formula, theory, result
(32-52) twin boundary in TaN of WC structure type, DFT (r2SCAN), r_min(N–N) 2.65 Å; minimum N-Ta distance 2.01 Å; r_min(Ta–Ta) 2.83 Å
Σ13 (320)[001] symmetric tilt grain boundary in rock-salt ZrN, DFT (r2SCAN), "min. N-N interatomic distance, d_min 2.86 Å; shortest N–Zr interatomic distance 2.13 Å; min. Zr-Zr interatomic distance, d_min 2.91 Å"
Σ25 (430)[001] symmetric tilt grain boundary in rock-salt TiN, DFT (r2SCAN), "min. N-N interatomic distance, d_min 2.65 Å; shortest N–Ti interatomic distance 1.94 Å; min. Ti-Ti interatomic distance, d_min 2.74 Å"